Simulation summary

thermal ALD of MoSi2 on Mo/Si-terminated tetragonal MoSi2(110) from MoOCl4, then Si2H6, doses: 10 Pa for 2 s then 100 Pa for 10 s, with 5 s purges | a mean-field microkinetic model on rev-vdW-DF2 (worse than guessing on published processes) (remark: this model missed its lab check; some by-products' volatility is assumed; no growth of MoSi2, with solid SiO2 favoured; that may be false, as this functional puts deposition too far uphill) | net growth per cycle (GPC) of Mo at 100 °C: 0.00 atoms/nm² | net growth per cycle (GPC) of Si at 100 °C: 0.00 atoms/nm² | net growth per cycle (GPC) of Mo at 200 °C: 0.00 atoms/nm² | net growth per cycle (GPC) of Si at 200 °C: 0.00 atoms/nm² | net growth per cycle (GPC) of Mo at 300 °C: 0.00 atoms/nm² | net growth per cycle (GPC) of Si at 300 °C: 0.00 atoms/nm²
thermal ALD of Mo on Mo(111) from MoO2(acac)2, then O2, doses: 10 Pa for 2 s then 100 Pa for 10 s, with 5 s purges, acac: acetylacetonate | a mean-field microkinetic model on optB88-vdW//rev-vdW-DF2 (worse than guessing on published processes) (remark: this model missed its lab check; the precursor already loosens a ligand as it lands; the model has no sink for the precursor's carbon, so any that stays limits growth; saturation is unsure, as dense layers rebuild the surface; no growth of Mo, with solid MoO2 favoured; that may be false, as this functional puts deposition too far uphill) | net growth per cycle (GPC) of Mo at 100 °C: 0.00 atoms/nm²